Computed values

compound  case  method  remark  result
gaseous Zn(NH2)2  -  ωB97X-D3(BJ)  -  electric dipole moment 1.09 D
gaseous Ru(C3H9O3P)4H2 (C3H9O3P has SMILES COP(OC)OC)  from the crystal with space group P-1, 6 formula units per primitive cell  rev-vdW-DF2  -  electric dipole moment 1.16 D; mean distance between bonded ruthenium and phosphorus atoms 2.277 angstrom
gaseous NiCl2(CO)3  -  ωB97X-D3(BJ)  -  electric dipole moment 3.11 D
gaseous SePhCl  name: chloro(phenyl)selenium  ωB97M-V without VV10//ωB97X-D3(BJ)  -  electric dipole moment 2.85 D
gaseous Ru(CO)2(tBu-dad)  name: dicarbonyl(1,4-di-tert-butyl-1,4-diazabutadiene)ruthenium  ωB97M-V without VV10//ωB97X-D3(BJ)  a ground state's spin is unsure  electric dipole moment 3.22 D
gaseous RuH(cod)(OH)(CO)2  cod: 1,5-cyclooctadiene  ωB97X-D3(BJ)  -  electric dipole moment 4.14 D
an isolated pair of neutral Hf and Hg atoms  lowest electronic state found, positive if the Hg end is positive  scalar-relativistic r²SCAN  -  permanent dipole moment (PDM) at R = 0.45 Å -2.49 D; permanent dipole moment (PDM) at R = 0.5 Å -3.13 D; permanent dipole moment (PDM) at R = 0.6 Å -3.87 D; permanent dipole moment (PDM) at R = 0.7 Å -4.91 D; permanent dipole moment (PDM) at R = 0.8 Å -5.10 D; permanent dipole moment (PDM) at R = 0.9 Å -2.03 D
gaseous AgC10F7H10N2, the monomer of Ag3(C10H10F7N2)3 (C10H10F7N2 has SMILES CC(C)(C)c1cc(C(F)(F)C(F)(F)C(F)(F)F)n[n-]1)  from the crystal with space group P21/c, 4 formula units per primitive cell, an ordered model of a disordered crystal  rev-vdW-DF2  -  electric dipole moment 4.18 D